DFT results

ordered Hf0.5Zr0.5O2 (P4/mmm) / DFT-PBE / calculated minimum vertical band gap 3.450 eV
indium aluminum oxide (InAlO3) (P6_3/mmc), +1.5% biaxial strain in the (0001) plane, other dimensions held / HSE06@PBE / calculated minimum vertical band gap 4.095 eV
AlSbO4 (P3121), at 1.5 GPa / HSE06@PBE / calculated minimum vertical band gap 4.465 eV
zinc germanium nitride (ZnGeN2) (R3m) / B3LYP / calculated minimum vertical band gap 0.991 eV [experiment: ZnGeN2 (Pna21): band gap 3.4 eV (vapor-liquid-solid grown, photoluminescence)]
delafossite copper(I) aluminate (R-3m), +2.4% biaxial strain in the (0001) plane / r2SCAN+D3(BJ) / calculated minimum vertical band gap 3.087 eV
cubic perovskite barium titanium oxide, +0.75% biaxial strain in the (110) plane / DFT-HSE06 / calculated minimum vertical band gap 3.076 eV [experiment: unstrained BaTiO3 (Pm-3m): band gap 3.41 eV (thermal gap from high-temperature equilibrium conductivity (above 600 C), conductivity minimum vs PO2)]
cadmium tin oxide (CdSnO2) (P4mm), at 2 GPa / GLLB-SC / calculated minimum vertical band gap 1.728 eV
wurtzite beryllium telluride (P6_3mc), +0.75% biaxial strain in the (0001) plane / RPBE / calculated minimum vertical band gap 2.630 eV [experiment: unstrained BeTe (zinc blende, F-43m): smallest direct gap 4.1 eV (300 K, optical reflection)]
Ga2AlPAs2 (I-4m2), -2.4% biaxial strain in the (100) plane / DFT-PBEsol / calculated minimum vertical band gap 1.056 eV
zirconium germanate (ZrGeO4) (Cmmm) / DFT-PBEsol / calculated minimum vertical band gap 1.212 eV
In2B3N5 (Fmm2), at 1.5 GPa / HSE06@PBE / calculated minimum vertical band gap 3.572 eV
ordered Mg0.5Cd0.5S0.5Se0.5 (Pmm2), -1% biaxial strain in the (001) plane / DFT-HSE06 / calculated minimum vertical band gap 2.696 eV